DFT results

Task: estimate the GGA-PBEsol result for Pd_Cu in tetragonal CuO (cupric oxide) (P4_2/mmc) (with 25% palladium).
Answer: average DOS within approximately ±0.4 eV of the Fermi level 0.558 states/eV per atom